First-principles data

- La2IrGe3 (Fmmm), 193Ir Mössbauer spectrum: r2SCAN quadrupole splitting (Ir) 5.20 mm/s, field gradient Vzz (Ir) 33.6 ×10²¹ V/m², field gradient's asymmetry (Ir) 0.11
- YPdAu2 (Fmmm), 197Au Mössbauer spectrum: r2SCAN quadrupole splitting (Au) -0.87 mm/s, field gradient Vzz (Au) -7.96 ×10²¹ V/m², field gradient's asymmetry (Au) 0.40